Computed values

compound	system	method	remark	ΔG⦵ at 25 °C [kJ/mol]
aqueous conversion of [Pb(C2HO4)(H2O)2]⁺ (distorted seesaw, singlet, ligand bound by 2 carboxyl O, protonated at carboxyl O) to [Pb(C2HO4)(H2O)3]⁺ (square pyramidal, singlet, ligand bound by 2 carboxyl O, protonated at carboxyl O)	balanced by liquid water; ligand, in any protonation state: oxalate	LC-ωPBE-D3(BJ)/SMD//B3LYP-D4 with no outer waters	not checked against measurements	15.9
aqueous conversion of [Zr(H3SiO4)2(OH)3(H2O)]⁻ (distorted octahedral, singlet, ligand bound by 2 O, protonated at O ×6) to [Zr(H3SiO4)2(OH)3]⁻ (trigonal bipyramidal, singlet, ligand bound by 2 O, protonated at O ×6)	balanced by liquid water; ligand, in any protonation state: silicate	ωB97M-V/SMD//B3LYP-D4 with no outer waters	not checked against measurements	3.6
aqueous conversion of [Sn(C2HO4)(H2O)3]⁺ (roughly square pyramidal, singlet, ligand bound by 2 carboxyl O, protonated at carboxyl O) to [Sn(C2HO4)(H2O)2]⁺ (seesaw, singlet, ligand bound by 2 carboxyl O, protonated at carboxyl O)	balanced by liquid water; ligand, in any protonation state: oxalate	r²SCAN-D4/SMD//B3LYP-D4 with no outer waters	not checked against measurements	-1.9
aqueous conversion of [Pd(SO4)2(H2O)2]²⁻ (square planar, singlet, ligand bound by 2 sulfuryl O) to [Pd(SO4)2(H2O)]²⁻ (square planar, singlet, ligand bound by 3 sulfuryl O)	balanced by liquid water; ligand, in any protonation state: sulfate	ωB97M-V/SMD//B3LYP-D4 with 12 explicit outer waters and a learned potential's vibrations	not checked against measurements; unsure by about 10 kJ/mol	9.0
the aqueous conversion of [Ru(NO3)2(H2O)4] (octahedral, singlet, ligand bound by 2 O) to [Ru(NO3)2(H2O)3] (octahedral, singlet, ligand bound by 3 O)	balanced by liquid water; ligand, in any protonation state: nitrate	ωB97M-V/SMD//B3LYP-D4 with no outer waters	not checked against measurements	16.0
the aqueous conversion of [FeCl2(OH)(H2O)2]⁻ (trigonal bipyramidal, quintet) to [FeCl2(OH)]⁻ (trigonal planar, quintet)	balanced by liquid water	PBE0-D3(BJ)/SMD//B3LYP-D4 with no outer waters	not checked against measurements	-2.1
the aqueous conversion of [MoO(C2H3O2)(OH)2(H2O)2] (distorted octahedral, doublet, ligand bound by 1 carboxyl O) to [MoO(C2H4O2)(OH)3] (trigonal bipyramidal, doublet, ligand bound by 1 carboxyl O, protonated at carboxyl O)	balanced by liquid water; ligand, in any protonation state: acetate	PBE0-D3(BJ)/SMD//B3LYP-D4 with no outer waters	not checked against measurements	-7.6
aqueous conversion of [Cu(NH3)3(H2O)3]³⁺ (octahedral, singlet) to [Cu(NH3)3(H2O)2]³⁺ (square pyramidal, singlet)	water in the balanced reaction taken as liquid	LC-ωPBE-D3(BJ)/SMD//B3LYP-D4 with no outer waters	not checked against measurements	3.3
the aqueous conversion of [Cu(NH3)5(H2O)]³⁺ (octahedral, triplet) to [Cu(NH3)5]³⁺ (square pyramidal, singlet)	balanced by liquid water	LC-ωPBE-D3(BJ)/SMD//B3LYP-D4 with no outer waters	not checked against measurements	2.5
aqueous conversion of [Bi(C4H3O6)(H2O)3] (roughly octahedral, singlet, ligand bound by 1 alcohol O and 2 carboxyl O, protonated at alcohol O) to [Bi(C4H3O6)(H2O)2] (square pyramidal, singlet, ligand bound by 1 alcohol O and 2 carboxyl O, protonated at alcohol O)	balanced by liquid water; ligand, in any protonation state: L-tartrate	PBE0-D3(BJ)/SMD//B3LYP-D4 with no outer waters	not checked against measurements	-4.9
the aqueous conversion of [Ba(H2PO4)(H2O)8]⁺ (capped square antiprismatic, singlet, ligand bound by 1 phosphoryl O, protonated at phosphoryl O ×2) to [Ba(H2PO4)(H2O)6]⁺ (square antiprismatic, singlet, ligand bound by 1 phosphoryl O and 1 phosphoryl OH, protonated at coordinated phosphoryl O and phosphoryl O)	balanced by liquid water; ligand, in any protonation state: phosphate	PBE0-D3(BJ)/SMD//B3LYP-D4 with no outer waters	not checked against measurements	-16.1
aqueous conversion of [CeF3(H2O)4] (distorted pentagonal bipyramidal, doublet) to [CeF3(H2O)2] (trigonal bipyramidal, doublet)	water in the balanced reaction taken as liquid	LC-ωPBE-D3(BJ)/SMD//B3LYP-D4 with no outer waters	not checked against measurements	-15.5